DFT results

Formula & Case & Method & Ru-N(ring) bond order (Wiberg) & Lowest Ru–OH2 Wiberg bond index & Highest Wiberg bond index (WBI) between Ru and a coordinated water molecule \\
\hline
aqueous-phase [Ru(C$_{3}$H$_{4}$N$_{2}$)$_{2}$(H$_{2}$O)$_{4}$]2+ & octahedral, singlet, ligand bound by 2 ring N, protonated at ring N ×2; ligand, in any protonation state: pyrazole & ωB97M-V/SMD//B3LYP-D4 with no outer waters & 0.47 & 0.23 & 0.30 \\